Simulation summary

## Cd2HfSnO6 (space group R3)
DFT (PBEsol) results
effective mass of electrons: 0.26 m0

## Zr3As2O3 (space group #63)
hybrid DFT (HSE06) results
effective mass of electrons: 0.82 m0

## Os3Nb (space group #221)
hybrid DFT (HSE06) results
theoretical VBM–CBM gap: 0.00 eV

## ZrTiAg2Si4 (space group P4mm)
PET-OMAD-S (machine-learned potential) results
average volume per atom: 15.7 Å³/atom

## MoRu4Nb (space group #187)
DFT (r2SCAN) results
bulk resistivity at room temperature: 15.1 micro-ohm cm

## Y3RuNi2 (space group P4/mmm)
DFT (r2SCAN) results
remark: without LO-TO splitting
highest phonon wavenumber at q = 0 (without LO–TO splitting): 201 cm-1

## ZrVSb (space group I4/mmm)
DFT (r2SCAN) results
a-axis length: 4.027 Å
c-axis lattice parameter: 14.43 Å
ρ: 7.489 g/cm3
mean NN distance: 2.801 Å

## Sc2Te3 (space group R-3)
DFT (PBEsol) results
elastic constant C44: 30.71 GPa
ν_H: 0.221
polycrystalline longitudinal sound velocity: 3.654 km/s
transverse elastic wave velocity in the polycrystal: 2.187 km/s
Debye temperature from elastic constants: 234.8 K

## Ga3Cu2 (space group #164), under uniaxial strain of +2.25% in the [0001] direction
MGGAC results
density of states within about 0.2 eV of the Fermi energy: 0.335 states/eV per atom

## WTaHf2C4 (space group #139)
hybrid DFT (HSE06) results
theoretical VBM–CBM gap: 0.00 eV

## K2AlInTe4 (space group I-42m)
DFT-LDA results
remark: without LO-TO splitting
highest phonon wavenumber at q = 0 (without LO–TO splitting): 300 cm-1

## Rb3ClBr2 (space group #164)
MS2 results
theoretical VBM–CBM gap: 4.98 eV

## Bi2BaO4 (space group #12), under 6 GPa
HSE06+D3(BJ) results
theoretical lowest direct bandgap: 3.504 eV

## YLuO2H2 (space group P-4m2)
DFT (r2SCAN) results
E_f: -2.49 eV per atom

## Al4NP2As (space group Pmm2)
PET-MAD-S 1.6 (machine-learned potential) results
arithmetic mean of the Voigt and Reuss shear moduli: 58.61 GPa
E_Hill: 145.4 GPa
ν_H: 0.241
hardness (Vickers, empirical estimate): 8.851 GPa
polycrystalline longitudinal sound velocity: 7.575 km/s
transverse elastic wave velocity in the polycrystal: 4.426 km/s

## cubic SrTiO3 (space group Pm-3m), +1.12% shear strain between [110] and [001]
hybrid DFT (HSE06) results
theoretical VBM–CBM gap: 3.28 eV
experiment: unstrained SrTiO3 (Pm-3m): band gap 3.2 eV (bulk)

## GaIrSc2 (space group #225)
PBEsol+SOC results
density of states within about 0.2 eV of the Fermi energy: 0.459 states/eV per atom

## wurtzite BeTe (space group P63mc), at 1 GPa
hybrid DFT (HSE06) results
theoretical VBM–CBM gap: 2.87 eV
experiment: BeTe (F-43m) at ambient pressure: band gap 2.8 eV (indirect)

## BaRh2GeAs (space group I4mm)
DFT (r2SCAN) results
average volume per atom: 21.6 Å³/atom

## Eu4O4SeS (space group #12)
DFT (r2SCAN) results
magnetic moment per atom: 2.40 μB/atom

## CaO2 (space group #63)
AFQMC results
atomization energy per atom: 4.525 eV per atom

## Zn3Cd2S4Se (space group #119)
r²SCAN+D4 results
directionally averaged hole effective mass (harmonic mean): 0.402 m0

## AlGaB3N5 (space group #160)
DFT (PBEsol) results
average volume per atom: 7.8 Å³/atom

## MgAsSe3 (space group R-3)
DD-RSH-CAM results
theoretical VBM–CBM gap: 2.77 eV